Computed values

## CaLu2ZrTe6 in C2/m, start: r²SCAN, carriers: electrons
G0W0@r²SCAN results
G0W0 electron effective mass along the lightest direction: 0.38 m0
electron effective mass m* from one-shot GW along the axis of largest mass: 0.82 m0
assured conduction-band density of states effective mass in the G0W0 approximation: 0.69 m0
electron complexity factor (G0W0): 2.8
assured Nv*K* for electrons from one-shot GW: 1.6

## SnV2I6 in P-31m
r²SCAN+rVV10 results
maximum on-site magnetic moment: 2.64 μB
saturation magnetic polarisation Js: 0.00 T
energy of the lowest non-ferromagnetic order relative to the ferromagnetic state: -3 meV per magnetic atom